DFT results

Task: estimate the DFT-r2SCAN result for Hg2MgZn3S4Se2 [Pm].
Answer: hole effective mass (harmonic mean over directions) 0.304 m0, frequency of the highest optical mode at Γ in the computed cell 349.5 cm⁻¹ and energy of mixing ΔE_mix (reference states: HgZn₂S₂Se and HgMg₂S₂Se, both in space group R3m) 5.035 meV atom⁻¹

Q: What does DFT-r2SCAN give for rhombohedral Ge₄SSeTe₂ [#160]?
A: The hole effective mass (harmonic mean over directions) is 0.348 m0.

Q: What does DFT-r2SCAN give for monoclinic BiClInLaS₄ [#8]?
A: The hole effective mass (harmonic mean over directions) is 1.207 m0, the frequency of the highest optical mode at Γ in the computed cell is 308.7 cm⁻¹ and the energy of mixing ΔE_mix (reference states: Bi₂InS₄Cl and La₂InS₄Cl, both in space group C2/m) is -15.35 meV atom⁻¹.

Q: What does GLLB-SC give for trigonal Cd₂MgS₃ [#156] (+3.6% biaxial strain parallel to (0001), zero out-of-plane strain)?
A: The hole effective mass (harmonic mean over directions) is 0.506 m0.

Task: estimate the HISS result for triclinic Be₄CdSe₆Zn [#1].
Answer: hole effective mass (harmonic mean over directions) 0.409 m0, GH 42.84 GPa, E_VRH 107.8 GPa, frequency of the highest optical mode at Γ in the computed cell 533.1 cm⁻¹, energy of mixing ΔE_mix (reference states: Be₂ZnSe₃ and Be₂CdSe₃, both in space group Cc) 5.203 meV atom⁻¹ and Voigt-Reuss-Hill Poisson ratio ν_VRH 0.259

Q: What does GLLB-SC give for monoclinic CaGeSeTe [#10]?
A: The hole effective mass (harmonic mean over directions) is 0.749 m0.

Task: estimate the HLE17 result for Ba2CdTe2F2 [P-4m2] (remark: doubtful).
Answer: hole effective mass (harmonic mean over directions) 0.978 m0

Q: What does DFT-r2SCAN give for rhombohedral BrClO₆Tl₂ [#160]?
A: The hole effective mass (harmonic mean over directions) is 1.490 m0, the frequency of the highest optical mode at Γ in the computed cell is 925.9 cm⁻¹ and the energy of mixing ΔE_mix (reference states: TlO₃Cl and TlO₃Br, both in space group R3m) is 3.853 meV atom⁻¹.

Task: estimate the vdW-DF-cx result for rhombohedral Br₂ILa [#166].
Answer: hole effective mass (harmonic mean over directions) 1.080 m0

Task: estimate the DFT-PBEsol result for Ca6SeSTe4 [C2/m].
Answer: hole effective mass (harmonic mean over directions) 0.337 m0, GH 28.66 GPa, E_VRH 70.89 GPa, Voigt-Reuss-Hill Poisson ratio ν_VRH 0.237 and longitudinal sound speed in the polycrystalline material 4.460 km s⁻¹

Task: estimate the r2SCAN+rVV10+SOC result for MgPo [F-43m].
Answer: hole effective mass (harmonic mean over directions) 0.172 m0

Task: estimate the rSCAN result for hexagonal AlRbSi [#187].
Answer: hole effective mass (harmonic mean over directions) 0.266 m0

Q: What does PBEsol+D3 give for tetragonal AgAsO₄Zn [#82] (remark: doubtful)?
A: The hole effective mass (harmonic mean over directions) is 2.084 m0.

Task: estimate the DFT (LDA) result for CsRbGeBr4 [I4mm].
Answer: hole effective mass (harmonic mean over directions) 0.164 m0

Q: What does optB86b-vdW give for monoclinic Br₆SrTh [#12] (remark: doubtful)?
A: The hole effective mass (harmonic mean over directions) is 2.403 m0.

Q: What does DFT-r2SCAN give for Na2TlBiI4Br2 [P1]?
A: The hole effective mass (harmonic mean over directions) is 0.875 m0, the frequency of the highest optical mode at Γ in the computed cell is 152.6 cm⁻¹ and the energy of mixing ΔE_mix (reference states: Na₂TlBiI₆ and Na₂TlBiBr₆, both in space group R3) is 7.169 meV atom⁻¹.

Task: estimate the DFT-HSE06 result for rhombohedral CdSbScTe [#160] (remark: doubtful).
Answer: hole effective mass (harmonic mean over directions) 1.196 m0

Task: estimate the rev-vdW-DF2 result for monoclinic BiBrCaS₂ [#12].
Answer: hole effective mass (harmonic mean over directions) 2.314 m0, GH 19.10 GPa, E_VRH 48.51 GPa, Voigt-Reuss-Hill Poisson ratio ν_VRH 0.270 and longitudinal sound speed in the polycrystalline material 3.541 km s⁻¹

Task: estimate the r2SCAN+D4 result for trigonal AgI₆LaRb₂ [#164].
Answer: hole effective mass (harmonic mean over directions) 1.148 m0

Q: What does PBEsol+D3 give for tetragonal BaCa₃H₄N₄ [#107]?
A: The hole effective mass (harmonic mean over directions) is 0.958 m0.

Task: estimate the DFT-PBEsol result for orthorhombic In₂SSe₂ [#44] (remark: doubtful).
Answer: hole effective mass (harmonic mean over directions) 1.100 m0

Task: estimate the MS-PBEl result for orthorhombic S₂SeTeZn₄ [#38].
Answer: hole effective mass (harmonic mean over directions) 0.297 m0

Q: What does BEEF-vdW give for monoclinic Cd₃P₃S₂Sc₃Se [#8] (remark: doubtful)?
A: The hole effective mass (harmonic mean over directions) is 2.025 m0.

Task: estimate the HSE12+SOC result for monoclinic CdHg₃SSe₂Te [#8].
Answer: hole effective mass (harmonic mean over directions) 0.086 m0 and energy of mixing ΔE_mix (reference states: CdHg₃Se₃Te and CdHg₃S₃Te, both in space group R3m) 2.520 meV atom⁻¹

Task: estimate the DFT (LDA) result for Cd3Zn2Te5 [I-4m2].
Answer: hole effective mass (harmonic mean over directions) 0.124 m0

Q: What does DFT-PBEsol give for tetragonal ordered Cs₀.₅Rb₁.₅Te [#115]?
A: The hole effective mass (harmonic mean over directions) is 1.914 m0, the GH is 5.15 GPa, the E_VRH is 13.57 GPa, the elastic stiffness coefficient c11 is 19.13 GPa and the elastic stiffness coefficient c12 is 9.52 GPa.

Q: What does DFT-PBEsol give for tetragonal ordered Ba₀.₇₅Ca₀.₂₅Te [#123]?
A: The hole effective mass (harmonic mean over directions) is 0.361 m0, the GH is 18.68 GPa, the E_VRH is 47.24 GPa, the elastic stiffness coefficient c11 is 56.72 GPa and the elastic stiffness coefficient c12 is 33.27 GPa.

Q: What does DFT-r2SCAN give for orthorhombic NbO₁₀P₂Ta [#38]?
A: The hole effective mass (harmonic mean over directions) is 1.682 m0.

Q: What does MS0 give for CsRb2Au3As2 [R-3m]?
A: The hole effective mass (harmonic mean over directions) is 0.615 m0.

Q: What does DFT-PBEsol give for orthorhombic CdMg₂SSe₃Zn [#38]?
A: The hole effective mass (harmonic mean over directions) is 0.368 m0, the GH is 17.84 GPa, the E_VRH is 48.26 GPa, the frequency of the highest optical mode at Γ in the computed cell is 340.7 cm⁻¹, the energy of mixing ΔE_mix (reference states: Mg₂CdZnSe₄ and Mg₂CdZnS₄, both in space group Amm2) is -3.244 meV atom⁻¹ and the Voigt-Reuss-Hill Poisson ratio ν_VRH is 0.352.

Task: estimate the DFT-r2SCAN result for monoclinic ordered MgSe₁.₅S₀.₅ [#6] (remark: doubtful).
Answer: hole effective mass (harmonic mean over directions) 0.583 m0

Q: What does DFT-PBEsol give for tetragonal Au₂MgO₄ [#88] (remark: doubtful: two programs disagree under PBEsol)?
A: The hole effective mass (harmonic mean over directions) is 0.880 m0.